First-principles data

r2SCAN+U predicts that CrVO3 (R-3) (600 K) has a lattice thermal conductivity κ_L of 14 W/(m K), a k_L (no isotope scattering) of 14 W/(m K), a lattice contribution to the thermal conductivity with 100 nm grains of 10 W/(m K), a thermal diffusivity due to phonons of 3.8 mm²/s, a heat capacity at constant volume (C_v) of 3.83 MJ/(m³ K) and a heat-capacity-weighted anharmonic phonon linewidth as a percentage of frequency of 1.5.